{"compound": "amorphous InGaZnO4 (a-InGaZnO4)", "system": "O atom (bonded to 4 In; 2.46 Å from the defect) at an O vacancy holding one H (charge +1; as H on metal; the missing O was bonded to 3 In and 1 Zn; nearest metals Zn at 2.1 Å, In at 2.1 Å, In at 2.6 Å, In at 2.8 Å and Ga at 3.0 Å)", "method": "LAK on r2SCAN geometries", "remark": "such values missed their lab check; a learned potential made the glass; the structure isn't a minimum in HSE06", "¹⁷O quadrupolar coupling constant C_Q [MHz]": -2.67}